- hydroxylated monoclinic HfO2(-111), with 2.3 terminal OH and 2.3 bridging OH per nm², surface Hf atom (bonded to 7 O; 1.5 Å below the adsorbate-free surface's top heavy atom) beside the adsorbed product of the step O-H* + SiMe3(NMe2) → O-SiMe3* + HNMe2, coverage 0.76 per nm²: r2SCAN ΔSCF on r2SCAN+rVV10 geometries (remark: its lab check passed, but had no case like this; the product may have lower forms; less sure for a transition metal in a compound) Hf 4f7/2 binding energy shift relative to the substrate peak 0.32 eV, initial-state Hf 4f7/2 chemical shift referenced to the substrate signal 0.19 eV, final-state term of ΔEB(Hf 4f7/2) relative to the substrate peak 0.13 eV